The C_Si-C_Si complex in beta-trisilicon tetranitride (charge -1, spin 1/2, about C1 symmetry, nucleus: N with 1 C at 1.47 Å and 2 Si at 1.76 to 1.78 Å, 1.47 Å from the atom with the most spin) was studied in PBEsol on HSE06 geometries (remark: this charge is never the stable one), where its a_iso(¹⁴N) equals -2.17 MHz, its b(¹⁴N) in A∥ = a + 2b equals 2.39 MHz, its ¹⁴N nuclear quadrupole coupling constant equals -3.64 MHz and its atomic spin population (Voronoi partitioning) equals 0.049 electrons.